{"formula": "crystalline Pt3Ti on amorphous HfO2 with 7 O/nm² between them", "xc": "r2SCAN", "remark": "a learned potential made the glass; this method failed its lab check", "effective metal work function [eV]": 5.182}
{"formula": "Au(111)/1L-WSe2", "xc": "r2SCAN+rVV10", "work per unit area to rigidly separate the interface [J m-2]": 0.616, "interlayer distance [Å]": 2.948, "contact work function [eV]": 5.267, "VL shift on addition of the two-dimensional layer [eV]": -0.847}
{"formula": "Si(001) with a Sc3Si5 overlayer, with Sb segregated at the interface", "xc": "r2SCAN", "interfacial energy [J m-2]": 0.87}
{"formula": "Pnma LaFeO3(100) on Fm-3m ThO2(110)", "xc": "r2SCAN+rVV10 with HSE06 band edges", "E_v(LaFeO3) - E_v(ThO2) [eV]": 0.86, "E_c(LaFeO3) - E_c(ThO2) [eV]": -1.51}
{"formula": "P-6m2 TaN(10-10)/Fd-3m ZnRh2O4(100) stack", "xc": "r2SCAN+rVV10", "remark": "this method failed a lab check: work of separation", "work of separation [J m-2]": 2.36}
{"formula": "Pmc2_1 AlGaN2(100) [wurtzite (11-20)]/Cmc2_1 Ca3Ti2O7(110) stack", "xc": "r2SCAN+rVV10", "work of separation [J m-2]": 2.57, "minimum distance across the interface d_min [Å]": 1.75, "interfacial dipole [eV]": 0.97}
{"formula": "6H-SiC(0001) with a NbCr2 overlayer", "xc": "r2SCAN with HSE06 band edges", "remark": "this method failed its lab check", "electron Schottky barrier [eV]": 0.98, "hole Schottky barrier [eV]": 1.93}
{"formula": "Pm-3m YAg(110)/P-3m1 Ge2Sb2Te5(0001) stack", "xc": "r2SCAN+rVV10", "minimum distance across the interface d_min [Å]": 2.76, "interfacial dipole [eV]": -0.74}
{"formula": "Zr3Ga2 on N-terminated diamond(001)", "xc": "r2SCAN", "interfacial energy [J m-2]": 1.45}
{"formula": "R-3m YOF(01-12)/Fm-3m Au(111) stack", "xc": "r2SCAN+rVV10", "remark": "this method missed its lab check", "cross-plane DC dielectric constant of the film": 12.0}
{"formula": "Ge(110) with a VPt overlayer", "xc": "r2SCAN", "interfacial energy [J m-2]": 0.71}
{"formula": "fluorine interstitial at the NiSi0.5Ge0.5(010)/Si0.5Ge0.5(001) interface", "case": "areal density 1.62 × 10¹⁴ cm⁻²", "xc": "r2SCAN", "remark": "another sort of site lies lower; a nearly equal site gives another shift; the Fermi level reaches a band edge; a lone dopant may differ; an idealized interface; this method failed its lab check", "change in electron barrier height upon doping [eV]": 0.05}
{"formula": "I-42d ZnSnP2(100) with a F-43m ZnSe(100) overlayer, coincidence cell 2", "xc": "r2SCAN+rVV10 with dielectric-dependent hybrid r2SCAN band edges", "remark": "not checked against measurements", "E_v(ZnSe) - E_v(ZnSnP2) [eV]": -0.44, "E_c(ZnSe) - E_c(ZnSnP2) [eV]": 0.53}
{"formula": "Pd(001) on IrO2(110) (rutile structure)", "xc": "r2SCAN+rVV10", "work of separation [J m-2]": 2.30, "metal–substrate work of adhesion W_a (not exceeding 2σ_metal) [J m-2]": 2.30, "contact angle θ [degrees]": 85, "interfacial distance [Å]": 1.50}
{"formula": "P6_3/mmc PtSn(10-10)/F-43m ZnS(100) stack", "xc": "r2SCAN+rVV10", "minimum distance across the interface d_min [Å]": 2.55, "interfacial dipole [eV]": 0.00}
{"formula": "Fm-3m PrH2(111) on Pbcn Mo2C(101)", "xc": "r2SCAN+rVV10", "work of separation [J m-2]": 2.64, "minimum distance across the interface d_min [Å]": 1.86, "work function difference (PrH2 minus Mo2C) [eV]": -1.62}
{"formula": "R3m NiS(02-21) on Fddd TiSi2(111)", "xc": "r2SCAN+rVV10", "work of separation [J m-2]": 2.14, "minimum distance across the interface d_min [Å]": 2.16, "work function difference (NiS minus TiSi2) [eV]": 0.86}
{"formula": "YZn on β-Ga2O3(001)", "xc": "r2SCAN with HSE06 band edges", "remark": "this method failed its lab check", "electron Schottky barrier [eV]": -0.13, "hole Schottky barrier [eV]": 4.32}
{"formula": "P4/mmm TiAl(110)/P-3m1 CaZn2As2(10-11) stack", "xc": "r2SCAN+rVV10", "minimum distance across the interface d_min [Å]": 2.41, "interfacial dipole [eV]": 0.82}
{"formula": "NbPt2 on SiGe(110)", "xc": "r2SCAN", "interfacial energy [J m-2]": -0.01}
{"formula": "Fd-3m ZrW2(100)/P-31m CaSb2O6(10-12) stack", "xc": "r2SCAN+rVV10", "remark": "this method failed a lab check: work of separation", "work of separation [J m-2]": 3.91}
{"formula": "amorphous Si0.7Hf0.3O2 on GaAs", "xc": "r2SCAN with hybrid band edges", "remark": "a learned potential made the glass; this method failed its lab check", "conduction band discontinuity (Si0.7Hf0.3O2 relative to GaAs) [eV]": 3.045, "valence band discontinuity (barrier for holes) [eV]": 4.17}
{"formula": "Pmmn Cu3Ge(001)/I4/mmm In(001) stack", "xc": "r2SCAN+rVV10", "work of separation [J m-2]": 1.57, "minimum distance across the interface d_min [Å]": 2.60, "work function difference (Cu3Ge minus In) [eV]": 0.53}
{"formula": "F-43m AlP(100) with an I4_1/a BaMoO4(001) overlayer", "xc": "r2SCAN+rVV10 with HSE06 band edges", "E_v(BaMoO4) - E_v(AlP) [eV]": -4.21, "E_c(BaMoO4) - E_c(AlP) [eV]": -0.95}
{"formula": "Pca2_1 ZrO2(210)/I4_1/amd Mo2N(101) stack, which rearranged", "xc": "r2SCAN+rVV10", "remark": "an idealized interface; this method failed its lab check", "inverse interface capacitance 1/C_i (ions frozen) [m²/F]": -1.6, "interface contribution to EOT (frozen ions) [Å]": -0.6}
{"formula": "HfS2/MoO3 van der Waals heterostructure", "xc": "r2SCAN+rVV10", "remark": "unreliable, as it has next to no gap", "interlayer binding energy [meV/Å^2]": 9.09, "interfacial dipole [eV]": -0.166}
{"formula": "Cr(100)/1L-TiS3", "xc": "r2SCAN+rVV10", "remark": "the sheet didn't stay whole", "work per unit area to rigidly separate the interface [J m-2]": 6.662, "interlayer distance [Å]": 1.423, "contact work function [eV]": 4.156, "VL shift on addition of the two-dimensional layer [eV]": 0.741}
{"formula": "amorphous SiO2/largely crystalline HfO2 with an oxide layer whose cations are 75% Pb and 25% Th", "xc": "r2SCAN", "remark": "a learned potential made the glass", "Vth change [V]": -0.705, "change in thickness on adding the layer [Å]": 3.137, "excess energy per cation over the crystalline oxide [eV]": -0.159}
{"formula": "Fm-3m Ni(110) on P63/mmc MoTe2(0001)", "xc": "r2SCAN+rVV10", "remark": "this method failed a lab check: work of separation", "work of separation [J m-2]": 1.39}
{"formula": "4H-SiC(000-1) with an AuIn2 overlayer", "xc": "r2SCAN", "interfacial energy [J m-2]": 1.98}
{"formula": "I4_1/amd ScPO4(110)/Pm-3m BaSnO3(100) stack", "xc": "r2SCAN+rVV10", "work of separation [J m-2]": 0.95, "minimum distance across the interface d_min [Å]": 2.02, "interfacial dipole [eV]": 1.53}
{"formula": "interface of Al0.75Ga0.25As0.375Sb0.625 with InAlAs (In fraction 0.6875), (001) orientation, at the in-plane lattice constant of InP", "xc": "HSE06 + SOC", "E_c(In0.6875Al0.3125As) - E_c(Al0.75Ga0.25As0.375Sb0.625) [eV]": -0.730, "E_v(Al0.75Ga0.25As0.375Sb0.625) - E_v(In0.6875Al0.3125As) [eV]": 0.324, "theoretical energy gap of Al0.75Ga0.25As0.375Sb0.625 [eV]": 1.409, "theoretical energy gap of In0.6875Al0.3125As [eV]": 1.003}